Computed values

Compound, Space group, Case, Theory, Remark, Result
zinc blende GeSi, -, "Er_Si defect, chemically ordered cell, net defect charge +1, Er relaxes away from the substitutional site, carrier scattering of phonons omitted", HSE06 (partly with r²SCAN force constants) + T-matrix and Boltzmann transport, "the same calculation in r2SCAN missed its lab check on dopants that give free carriers; rough, as its electronic state depends on the k-points; the real, disordered material conducts heat much less well", "k_L (300 K, defect conc. 1e17 cm⁻³) 130 W/mK; κ_L at 300 K with 1 × 10¹⁸ defects/cm³ 113 W/mK; lattice thermal conductivity at 300 K for a defect concentration of 1 × 10¹⁹ cm⁻³ 70.1 W/mK; κ_L at 300 K with 1 × 10²⁰ defects/cm³ 26.0 W/mK"
4H-SiC, P63mc, "P on C's site, 4H polytype, quasi-cubic (k) C site, charge +1, no free-carrier scattering, 1e20 defects/cm³", HSE06 (partly with r²SCAN force constants) + T-matrix and Boltzmann transport, the same calculation in r2SCAN missed its lab check on dopants that give free carriers; the defect's scattering is probably a little low, lattice thermal conductivity perpendicular to the c axis at 300 K 323 W/mK; lattice thermal conductivity along the c axis at 300 K 282 W/mK